First-principles data

When the ligand transfer F* + SiFCl3 → Cl* + SiF2Cl2, which hands Cl to a top Li atom (originally bonded to 5 F) on LiF(100) surface (simulation cell with a 1.18 nm² cross-section parallel to the surface) is calculated with r²SCAN+rVV10, the bond distance of the new Cl–Li bond in the final state is 2.37 Å.